rock-salt ScSe (space group Fm-3m) by linear response in LDA => maximum Stoner factor 0.42